formula & symmetry & case & method & density of states N(E) averaged over approximately E_F ± 0.4 eV [states/eV per atom] \\
\hline
V2AlN & R-3m & neutral V-on-Al antisite, 28-atom cell & vdW-DF2 & 0.876 \\
HfPdNiAl & P-3m1 & neutral Al interstitial, 32-atom cell & HISS & 0.334 \\